MoReSe4 (space group Pmma), two-dimensional crystal, 2-layer stack by PBE+D3(BJ) -> mean distance to the nearest neighbour 2.513 Å, height between the outermost atoms 9.991 Å, mean spacing of the layers 6.405 Å
MnNbP2 (space group P-3m1), (10-10) surface, 5.6 Å film by GGA-PBEsol -> mean distance to the nearest neighbour 2.357 Å, distance between the film's outermost nuclei 4.920 Å, shortest distance between two atoms 2.329 Å
ordered Hf0.5Zr0.5C (110) (space group P4/mmm), d_slab = 4.7 Å by GGA-PBE -> mean distance to the nearest neighbour 2.214 Å, distance between the film's outermost nuclei 2.242 Å, shortest distance between two atoms 2.189 Å
TiMnZnPb (110) (space group Pmm2), d_slab = 9.4 Å by GGA-PBEsol (remark: doubtful) -> mean distance to the nearest neighbour 2.667 Å, distance between the film's outermost nuclei 8.061 Å, shortest distance between two atoms 2.511 Å
Ta2O5 (010) (space group Cmmm), d_slab = 6.4 Å by DFT-LDA -> mean distance to the nearest neighbour 1.917 Å, distance between the film's outermost nuclei 4.515 Å, shortest distance between two atoms 1.870 Å
CoFe (010) (space group Cmmm), d_slab = 10.0 Å by GGA-PBEsol -> mean distance to the nearest neighbour 2.384 Å, distance between the film's outermost nuclei 8.046 Å, shortest distance between two atoms 2.344 Å
D023 HfAl3 (100), d_slab = 7.9 Å by DFT-LDA -> mean distance to the nearest neighbour 2.779 Å, distance between the film's outermost nuclei 6.159 Å, shortest distance between two atoms 2.746 Å
ordered Sc0.5Ga0.5N (11-20) (space group P3m1), d_slab = 5.0 Å by r2SCAN meta-GGA -> mean distance to the nearest neighbour 1.935 Å, distance between the film's outermost nuclei 3.497 Å, shortest distance between two atoms 1.858 Å
Au3In (100) (space group Pmmn), d_slab = 7.1 Å by GGA-PBEsol -> mean distance to the nearest neighbour 2.908 Å, distance between the film's outermost nuclei 5.052 Å, shortest distance between two atoms 2.871 Å
CuPt-ordered Ga0.5Al0.5As (11-20), d_slab = 4.0 Å by GGA-PBEsol -> mean distance to the nearest neighbour 2.405 Å, distance between the film's outermost nuclei 2.513 Å, shortest distance between two atoms 2.404 Å
TiCoSi (010) (space group Pnma), d_slab = 3.7 Å by GGA-PBEsol -> mean distance to the nearest neighbour 2.325 Å, distance between the film's outermost nuclei 2.036 Å, shortest distance between two atoms 2.310 Å
marcasite-type OsP2 (010) (space group Pnnm), d_slab = 11.8 Å by r2SCAN meta-GGA -> mean distance to the nearest neighbour 2.251 Å, distance between the film's outermost nuclei 10.44 Å, shortest distance between two atoms 2.211 Å
PbCd4Se5 (space group Imm2), (100) surface, 4.4 Å film by GGA-PBE -> mean distance to the nearest neighbour 2.630 Å, distance between the film's outermost nuclei 3.143 Å, shortest distance between two atoms 2.597 Å
Ta2VSi6 (001) (space group C222), d_slab = 6.5 Å by GGA-PBE -> mean distance to the nearest neighbour 2.556 Å, distance between the film's outermost nuclei 4.423 Å, shortest distance between two atoms 2.543 Å
ordered Sc0.5In0.5N (001) (space group I41/amd), d_slab = 6.8 Å by GGA-PBEsol -> mean distance to the nearest neighbour 2.204 Å, distance between the film's outermost nuclei 4.610 Å, shortest distance between two atoms 2.103 Å
ordered In0.25Al0.75As (010) (space group Cm), d_slab = 8.2 Å by GGA-PBEsol -> mean distance to the nearest neighbour 2.463 Å, distance between the film's outermost nuclei 6.895 Å, shortest distance between two atoms 2.426 Å
rock-salt ZnO (001) (space group Fm-3m), d_slab = 12.8 Å by GGA-PBEsol -> mean distance to the nearest neighbour 2.127 Å, distance between the film's outermost nuclei 10.72 Å, shortest distance between two atoms 2.107 Å
D019 Fe3Ga (0001) (space group P63/mmc), d_slab = 6.2 Å by GGA-PBEsol -> mean distance to the nearest neighbour 2.478 Å, distance between the film's outermost nuclei 4.525 Å, shortest distance between two atoms 2.457 Å
Hg3O2Cl2 (space group P21/c), (001) surface, 9.6 Å film by GGA-PBE (remark: doubtful: the cells may differ in a second way, such as a distortion that only some of them made, so their differences needn't come from the stated change) -> mean distance to the nearest neighbour 2.148 Å, distance between the film's outermost nuclei 12.71 Å, shortest distance between two atoms 1.998 Å
wurtzite BN (10-10), d_slab = 11.1 Å by GGA-PBE -> mean distance to the nearest neighbour 1.515 Å, distance between the film's outermost nuclei 9.469 Å, shortest distance between two atoms 1.393 Å
NiAs-type RhBi (10-10), d_slab = 14.5 Å by GGA-PBE -> mean distance to the nearest neighbour 2.749 Å, distance between the film's outermost nuclei 13.03 Å, shortest distance between two atoms 2.699 Å
Ag2F (10-10) (space group P-3m1), d_slab = 10.0 Å by DFT-LDA -> mean distance to the nearest neighbour 2.323 Å, distance between the film's outermost nuclei 8.757 Å, shortest distance between two atoms 2.290 Å
Ni2CuAl3 (010) (space group Cmmm), d_slab = 12.3 Å by GGA-PBEsol -> mean distance to the nearest neighbour 2.463 Å, distance between the film's outermost nuclei 10.54 Å, shortest distance between two atoms 2.405 Å
TaSiC2 (space group P63mc), (11-20) surface, 4.8 Å film by GGA-PBE -> mean distance to the nearest neighbour 1.902 Å, distance between the film's outermost nuclei 3.402 Å, shortest distance between two atoms 1.828 Å
ordered Ga0.6Al0.4Sb, thin (11-20)-oriented layer, roughly 9 Å in thickness, a {110} face of the cubic parent, outermost antimony substituted with phosphorus by GGA-PBE -> mean distance to the nearest neighbour 2.480 Å, height between the outermost atoms 6.364 Å, distance from a replaced site to the nearest atom of the rest of the film 2.362 Å
SrZn2N2 (11-20) (space group P-3m1), d_slab = 7.1 Å by r2SCAN meta-GGA -> mean distance to the nearest neighbour 2.136 Å, distance between the film's outermost nuclei 5.630 Å, shortest distance between two atoms 2.005 Å
TiS2 (space group P63/mmc), two-dimensional crystal, number of layers: 1 by PBE+D3(BJ) -> mean distance to the nearest neighbour 2.436 Å, height between the outermost atoms 3.027 Å, lattice constant a 3.305 Å
monoclinic GaTe, two-dimensional crystal, 2-layer stack by PBE+D3(BJ) -> mean distance to the nearest neighbour 2.560 Å, height between the outermost atoms 12.84 Å, mean spacing of the layers 7.355 Å
In3NAs2 (100) (space group I-4m2), d_slab = 4.1 Å by r2SCAN meta-GGA -> mean distance to the nearest neighbour 2.344 Å, distance between the film's outermost nuclei 3.928 Å, shortest distance between two atoms 2.065 Å
Ni (space group Fm-3m), (110) surface, 18.4 Å film by GGA-PBEsol -> mean distance to the nearest neighbour 2.413 Å, distance between the film's outermost nuclei 16.95 Å, shortest distance between two atoms 2.359 Å
In12TeSe10S, two-dimensional crystal by GGA-PBEsol -> mean distance to the nearest neighbour 2.625 Å, height between the outermost atoms 5.628 Å, lattice constant a 6.914 Å, lattice constant b 11.99 Å, mean distance from S to its 3 nearest neighbours 2.528 Å, mean distance from Te to its 3 nearest neighbours 2.806 Å
InCu3O2 (space group R-3m), (0001) surface, 9.8 Å film by GGA-PBEsol -> mean distance to the nearest neighbour 1.917 Å, distance between the film's outermost nuclei 7.965 Å, shortest distance between two atoms 1.816 Å